DFT results

compound  space group  case  method  remark  result
C11b Ge2Mo  -  (100) face, thickness t = 4.9 Å  DFT-r2SCAN  -  density of states within about 0.2 eV of the Fermi energy 0.508 states/eV per atom
Ga2Mn2Se5  P-3m1  2D slab, 2-layer-thick film  DFT-r2SCAN  not the ground state  density of states within about 0.2 eV of the Fermi energy 0.057 states/eV per atom; largest single-site spin moment (m_max) 4.526 Bohr magnetons
PRhTa  Pnma  (001) face, thickness t = 7.1 Å  DFT-r2SCAN  -  density of states within about 0.2 eV of the Fermi energy 0.677 states/eV per atom
CrB-type SiY  -  (001) face, thickness t = 22.8 Å  v2-sregTM  -  density of states within about 0.2 eV of the Fermi energy 0.556 states/eV per atom
S3Se3TaW2  Cm  2D slab, 2-layer-thick film  DFT (LDA)  -  density of states within about 0.2 eV of the Fermi energy 0.348 states/eV per atom
Cu5Mg  R32  (10-10) face, thickness t = 5.2 Å  BEEF-vdW  -  density of states within about 0.2 eV of the Fermi energy 0.415 states/eV per atom
Cu5Ta  P4/mmm  (110) face, thickness t = 3.8 Å  DFT-r2SCAN  -  density of states within about 0.2 eV of the Fermi energy 0.665 states/eV per atom
NbPt8  I4/mmm  (001) surface, 7.8 Å film  DFT-HSE06  -  density of states within about 0.2 eV of the Fermi energy 0.793 states/eV per atom
VMn3Te8  R-3m  sheet, 1 layer  DFT-r2SCAN  -  density of states within about 0.2 eV of the Fermi energy 0.439 states/eV per atom; spin polarisation of the electronic states near the Fermi level 78.21 %; largest single-site spin moment (m_max) 3.603 Bohr magnetons
SrPdZnGe2  I-4m2  (100) surface, 6.4 Å film  DFT-PBEsol  doubtful  density of states within about 0.2 eV of the Fermi energy 0.513 states/eV per atom
Hf3Pd2Ti  P4mm  (110) face, thickness t = 4.6 Å  DFT-HSE06  -  density of states within about 0.2 eV of the Fermi energy 0.706 states/eV per atom
Hf4S  P2/c  -  DFT-HSE06  -  density of states within about 0.2 eV of the Fermi energy 0.382 states/eV per atom